First-principles data

At the binary-encounter-Bethe (BEB) theory on G0W0 levels//ωB97X-D3(BJ) level, gaseous AlMe(PH3) (name: methyl(phosphine)aluminium) (remark: not checked against measurements) shows a kiz (Maxwellian, Te = 2 eV) of 1.4e-15 m³/s, a kiz (Maxwellian, Te = 3 eV) of 6.9e-15 m³/s, a kiz (Maxwellian, Te = 5 eV) of 3.1e-14 m³/s and a kiz (Maxwellian, Te = 10 eV) of 1.2e-13 m³/s.

According to binary-encounter-Bethe (BEB) theory on G0W0 levels//ωB97X-D3(BJ), gaseous La(NMe2)3 (name: tris(dimethylamido)lanthanum) (remark: not checked against measurements) has a kiz (Maxwellian, Te = 2 eV) of 2.1e-15 m³/s, a kiz (Maxwellian, Te = 3 eV) of 1.2e-14 m³/s, a kiz (Maxwellian, Te = 5 eV) of 5.9e-14 m³/s and a kiz (Maxwellian, Te = 10 eV) of 2.6e-13 m³/s.

At the binary-encounter-Bethe (BEB) theory on G0W0 levels//ωB97X-D3(BJ) level, gaseous Co(SiCl3)(CO)2 (name: dicarbonyl(trichlorosilyl)cobalt) (remark: not checked against measurements; a ground state's spin is unsure) shows a kiz (Maxwellian, Te = 2 eV) of 6e-16 m³/s, a kiz (Maxwellian, Te = 3 eV) of 4.6e-15 m³/s, a kiz (Maxwellian, Te = 5 eV) of 2.9e-14 m³/s and a kiz (Maxwellian, Te = 10 eV) of 1.5e-13 m³/s.

According to binary-encounter-Bethe (BEB) theory on Hartree-Fock orbitals with an ωB97M-V threshold, gaseous NiI2 (name: nickel diiodide) (remark: not checked against measurements) has a kiz (Maxwellian, Te = 2 eV) of 5.9e-16 m³/s.